First-principles data

Q: What does HSE06 on r²SCAN geometries give for an In atom (bonded to 5 O; 3.41 Å from the defect) at interstitial H (charge +1; as a hydroxyl; nearest metals In at 2.6 Å, In at 2.6 Å, In at 2.8 Å, Ga at 3.3 Å and In at 3.3 Å) in amorphous InGaZnO4 (remark: such values missed their lab check, which had only other elements; a learned potential made the glass)?
A: The ¹¹⁵In NMR quadrupolar coupling parameter C_Q is -140 MHz.